Calculated properties

DFT (LDA) run on LaHBr2 (P63/mmc), sheet, 1 layer finished: ionization energy = 7.23 eV
DFT (r2SCAN) run on monoclinic BaSiSe₃(001) surface (C2/m), 16.0 Å thin film finished: ionization energy = 5.16 eV
HSE03 run on monoclinic Mg₂C₃(010) surface (C2/m), 11.6 Å thin film finished: ionization energy = 4.48 eV
TASK run on orthorhombic Al₂Se₃(110) surface (Imm2), 10.9 Å thin film finished: ionization energy = 6.72 eV
revTPSS run on trigonal IrLiRb₂H₆(112̄0) surface (P3̄m1), 11.8 Å thin film finished: ionization energy = 3.97 eV
r²SCAN+D3(BJ) run on tetragonal Zn₃Mg₂S₄Se(100) surface (I4̄m2), 5.8 Å thin film finished: ionization energy = 5.99 eV
hybrid DFT (HSE06) run on rhombohedral AgBr₃(112̄0) surface (R3̄m), 12.5 Å thin film finished: ionization energy = 6.90 eV
DFT (PBEsol) run on orthorhombic InRbPo(110) surface (Cmcm), 8.9 Å thin film finished: ionization energy = 4.34 eV
DFT (r2SCAN) run on rhombohedral BiTlNaRb(112̄0) surface (R3m), 10.6 Å thin film finished: ionization energy = 3.03 eV
rVV10 run on monoclinic Mo₃S₂Se₃Te (Cm), ultrathin sheet, 2 monolayers (remark: doubtful) finished: ionization energy = 4.35 eV
hybrid DFT (HSE06) run on BiSr₂I, (112̄0) slab, film thickness ~10 Å, plane indexed on the ordered lattice, P replacing the outermost Bi atoms finished: ionization energy = 3.60 eV
DFT (LDA) run on hexagonal SnAt₂ (P6₃mc), ultrathin sheet, 3 monolayers finished: ionization energy = 5.67 eV